[MACE-MPA-0 (machine-learned potential)] HfRhPtZn [I-4m2]: elastic constant C44 = 92.52 GPa, Voigt-Reuss-Hill Poisson ratio ν_VRH = 0.337, polycrystalline longitudinal elastic wave velocity v_l = 4.527 km/s, isotropic aggregate V_S = 2.244 km/s, elastic Debye temperature θ_D = 299.0 K
[PET-OMat-S (machine-learned potential)] LaPtNiSn [R3m]: elastic constant C44 = 24.29 GPa, Voigt-Reuss-Hill Poisson ratio ν_VRH = 0.343, polycrystalline longitudinal elastic wave velocity v_l = 3.561 km/s, isotropic aggregate V_S = 1.742 km/s, elastic Debye temperature θ_D = 208.9 K